At the r²SCAN+rVV10 level, orthorhombic H3PO3 [Pna21] shows a calculated VBM–CBM gap of 7.8 eV.
According to r2SCAN meta-GGA, monoclinic titanium nickel platinum germanide (Ti2NiPtGe2) [Pm] has an electron occupation of the 3d subshell per titanium atom of 2.8, a mean energy of the filled titanium 3d states measured from the valence band edge of -1.95 eV, an electron occupation of the 3d subshell per nickel atom of 8.8, a mean energy of the filled nickel 3d states measured from the valence band edge of -2.54 eV, an electron occupation of the 5d subshell per platinum atom of 8.8 and a mean energy of the filled platinum 5d states measured from the valence band edge of -4.33 eV.
According to r2SCAN meta-GGA, tetragonal intermetallic SrAg8Ga4 [I4/mmm] has a bulk modulus B_0 of 84 GPa.
According to r2SCAN meta-GGA, cubic FeCu6GeS8 [F-43m] has an elastic stiffness constant C11 of 109 GPa, an elastic stiffness constant C12 of 72.3 GPa and an elastic stiffness constant C44 of 37.8 GPa.
According to r2SCAN meta-GGA, hexagonal intermetallic ThIrAl [P-62m] has a N(E_F) of 0.52 per eV per atom.
According to r2SCAN meta-GGA, orthorhombic intermetallic YNi4Ga [Cmmm] has an avg. Bader charge (Y) of 1.71 e, an avg. Bader charge (Ni) of -0.44 e and an avg. Bader charge (Ga) of 0.03 e.
According to r2SCAN meta-GGA, rhombohedral intermetallic LaNiPdGa [R3m] has a main component V_zz of the EFG tensor at La of -11.3 ×10²¹ V/m², a La quadrupolar asymmetry parameter η_Q of 0.00, a La NQCC (absolute value) of 56.2 MHz, a highest nuclear quadrupole resonance frequency of lanthanum of 12.0 MHz, a main component V_zz of the EFG tensor at Ni of 3.86 ×10²¹ V/m² and a Ni quadrupolar asymmetry parameter η_Q of 0.00.
According to r²SCAN+rVV10, monoclinic gold rhodium telluride (AuRhTe4) [C2/m] has a main component V_zz of the EFG tensor at Rh of 2.07 ×10²¹ V/m² and a Rh quadrupolar asymmetry parameter η_Q of 0.06.